First-principles data

At the r2SCAN+D4 level, monoclinic BiOSe [C2/m] shows a formation energy of -0.87 eV/atom.

According to r2SCAN+rVV10, tetragonal intermetallic Ti₆RuCu₃ [P4/mmm] has a formation energy of -0.21 eV/atom.